PBE0-D3(BJ)//ωB97X-D3(BJ) run on gas-phase reaction e + SiCl₃Br → SiCl₃ + Br⁺ + 2e (remark: not checked against measurements) finished: thermochemical threshold Eth(0 K) = 15.58 eV
HSE06 (partly with r2SCAN force constants) + T-matrix and Boltzmann transport run on InP, As dopant on an In site (As_In), with 1 × 10²⁰ cm⁻³ of charge-neutral defects (remark: the same calculation in r2SCAN missed its lab check; from a small supercell, whose images affect the defect strongly) finished: κL (300 K, boundary MFP 20 nm) = 3.53 W/mK, κL (300 K, boundary MFP 100 nm) = 6.74 W/mK, κL (300 K, boundary MFP 1000 nm) = 10.6 W/mK
PBEsol ΔSCF on r2SCAN+rVV10 geometries run on bare, unpassivated (110) NiAl, F atom (bonded to W; F-W 1.85 Å) of intact adsorbed WF6, surface concentration Γ = 1.08 nm⁻² (remark: its lab check passed, but had no case like this; partly dissociated, with a bond stretched by over 18%; may be in another magnetic state; at best metastable, as a reacted form is lower) finished: BE(F 1s) relative to the Fermi edge with single-line experimental calibration = 684.58 eV
transition-state theory on rev-vdW-DF2//r2SCAN+rVV10 run on clean tungsten (110) surface, tetrakis(tert-butoxo)hafnium adsorbed on a full inhibitor layer of acetic acid (bound by AcOH → C2H3O2* + ½ H2; 7.4 per nm²), less one molecule per cell,, cell footprint 1.48 nm², gas pressure set to 10 Pa (remark: not checked against measurements; with estimated vibrations) finished: log10(equilibrium coverage) of the molecularly adsorbed species at 250 °C, as a fraction of sites and with reactions neglected = -12.9
r2SCAN + harmonic transition-state theory run on regular As-As bond near the Al₂O₃/As-terminated In₀.₅Ga₀.₅As(001) interface, 1.2 Å into the In0.5Ga0.5As from interface 1, the upper As-terminated (001) face of In0.5Ga0.5As against Al2O3, total charge 0, reaction: among the atoms of As-As + HF, a step that breaks As-As, Al-O and F-H and forms As-As, As-H, Al-F and Al-F (remark: one path at one site in one model; a more direct path may be much lower; an end point may not be fully relaxed; the path dips below its start; only H's modes are counted, with one too many at the saddle; no tunnelling; not checked against measurements) finished: deuterium kinetic isotope effect (kH/kD) on the forward rate constant at 125 °C = 1.3, deuterium kinetic isotope effect (kH/kD) on the forward rate constant at 400 °C = 1.2
r2SCAN-D4//ωB97X-D3(BJ) run on dissociative attachment of a free electron to an isolated InS molecule producing In and S⁻ (remark: not checked against measurements) finished: thermochemical threshold Eth(0 K) = 1.09 eV
PBEsol run on Ir (#225), Os_Ir at the 1/2⟨110⟩ edge dislocation, 1/2⟨110⟩(111) slip system, dislocation line along ⟨112⟩, one defect every 9.4 Å along the dislocation finished: shortest interatomic distance to Os at the core = 2.59 angstrom, Löwdin charge on Os at the dislocation core = 0.21 e, distance from the dislocation core center to the most stable site = 1.3 angstrom, excess Voronoi volume of its most stable site in the clean dislocation core = 5.8 %
HSE06 ΔSCF on r2SCAN+rVV10 geometries run on hydroxylated monoclinic HfO2(-111), with 2.3 terminal OH and 2.3 bridging OH per nm², O atom (in C9H17HfN2O3; bonded to H and O, and to Hf of the surface; donating an H bond to O) of the adsorbed product of the step O-Hf(C5H5)(NMe2)2* + O3 → O-Hf(C5H5)(NMe2)(NMeCH2-OOOH)* (earlier: HfCp(NMe2)3 binds at O-H and loses NMe2 as HNMe2), coverage 0.76 per nm² (remark: not checked against measurements; the product may have lower forms; less sure, as electrons probably drifted into a level that the hole pulls down) finished: O 1s BE shift (reference: O attached to O in O₃ vapor) = -3.44 eV
transition-state theory on rev-vdW-DF2//r2SCAN+rVV10 run on clean copper (111) surface, C6H6 adsorbed, cell footprint 0.88 nm² (remark: this method missed its lab check on desorption) finished: activation energy for molecular desorption from the Arrhenius equation at 250 °C = 0.44 eV, log10 of the first-order rate constant for molecular desorption in s⁻¹ at 150 °C = 9.6, log10 of the first-order rate constant for molecular desorption in s⁻¹ at 250 °C = 10.6, log10 of the first-order rate constant for molecular desorption in s⁻¹ at 350 °C = 11.3, log10 of the first-order rate constant for molecular desorption in s⁻¹ at 450 °C = 11.7
LAK on r2SCAN geometries run on amorphous phase of In-Ga-Zn-O with 4:1:1 cation stoichiometry, O atom (bonded to 2 In, 1 Ga and 1 Zn; 3.51 Å from the defect) at interstitial H (charge -1; as a hydroxyl; nearest metals In at 2.3 Å, Zn at 2.4 Å, In at 2.6 Å, In at 2.7 Å and In at 3.4 Å) (remark: such values missed their lab check; a learned potential made the glass; it may ionize in a larger cell; metals trap two of the electrons, and in HSE06 such forms are almost never as stable as charge +1; includes a lasting rearrangement of the glass) finished: C_Q(¹⁷O) = 2.93 MHz
transition-state theory on rev-vdW-DF2//r2SCAN+rVV10 run on otherwise hydrogen-terminated Si(001)-2×1 surface, reaction CH2CH(CH3)2* → H* + CH2C(CH3)2(g) (β-hydride elimination; the group's β H atom goes to the Si atom that bore the alkyl) at the two atoms of one dimer (Si-CH2CH(CH3)2 and Si-H), calculated in a cell of 2.36 square nanometers (remark: not checked against measurements) finished: log₁₀(k/s⁻¹) for barrier crossing at 400 °C = -6.2, log₁₀(k/s⁻¹) for barrier crossing at 600 °C = -1.7, log₁₀(k/s⁻¹) for barrier crossing at 800 °C = 1.1, log₁₀(k/s⁻¹) for barrier crossing at 1000 °C = 3.1
r2SCAN run on AlN (#186), wurtzite, (0001)[11̄00] shear at a fixed hydrostatic pressure of 8 GPa, other stress components relaxed, stress and strain relative to the hydrostatic state finished: change in volume when sheared to 1.4% strain = 0.0 %, change in volume when sheared to 3.5% strain = 0.0 %, change in volume when sheared to 7% strain = 0.0 %, change in volume when sheared to 10.5% strain = -0.1 %, change in volume when sheared to 14% strain = -0.3 %, change in volume when sheared to 17.5% strain = -0.6 %
scalar-relativistic LDA run on Na–Mn pair (neutral atoms, isolated), lowest state identified, atoms colliding head-on, vs. initial relative kinetic energy (remark: not checked against measurements) finished: minimum interatomic separation R_min in a collision at 1 eV = 1.956 angstrom, minimum interatomic separation R_min in a collision at 3 eV = 1.700 angstrom, minimum interatomic separation R_min in a collision at 10 eV = 1.390 angstrom, minimum interatomic separation R_min in a collision at 30 eV = 1.127 angstrom, minimum interatomic separation R_min in a collision at 100 eV = 0.852 angstrom, minimum interatomic separation R_min in a collision at 300 eV = 0.609 angstrom
HSE06 ΔSCF on r2SCAN+rVV10 geometries run on α-cristobalite SiO₂(101) surface with 2.4 OSi(CH3)3 and 2.4 OH groups per nm², surface C atom (bonded to 3 H, and to C of the adsorbate; 0.1 Å below the adsorbate-free surface's top heavy atom) beside reacted MeCHO (turned into C3H7O (with CH3 from the slab, on Si)), surface concentration Γ = 0.61 nm⁻² (remark: its lab check passed, but had no case like this; one of several forms of this termination; other products may be lower) finished: binding energy Eb of the carbon 1s level with respect to the vacuum level of the surface without adsorbates (calibrated to one measured line) = 289.68 eV
ωB97M-V//ωB97X-D3(BJ) run on gaseous SnMe3(CF3), name: trimethyl(trifluoromethyl)tin (remark: not checked against measurements; the ion is at best metastable) finished: vertical electron detachment energy of the anion = 1.61 eV
ωB97X-D3(BJ) run on gaseous PH(tBu)⁺, singlet, rearranged, cation of: (tert-butyl)hydridophosphorus finished: Hirshfeld charge on P = 0.39 e